DFT results

formula	system	method	remark	result
M-phase (P21/c) ZrO₂ (010) film with 6 layers of metal ions and vacuum on both sides	adsorbate-free (2 × 1) surface unit cell	r2SCAN+rVV10	not checked against measurements; the k-mesh can miss a band edge	electron affinity measured from the bulk E_C to the mean of the two surface vacuum levels 3.94 eV
freestanding (110)-oriented tetragonal HfO₂ (P42/nmc) thin film with a thickness of 6 cation layers	1 adsorbed H₂O per face per 26 Å² surface unit cell, indices based on a 3.6 × 3.6 × 5.2 Å unit cell	HSE06 on r2SCAN+rVV10 geometries	not checked against measurements; it may have no barrier to the lower form; sensitive to the arrangement of H; only metastable; the k-mesh can miss a band edge	bulk-based electron affinity of the surface with the higher vacuum level 1.83 eV; electron affinity measured from the bulk E_C to the lower of the two surface vacuum levels 1.79 eV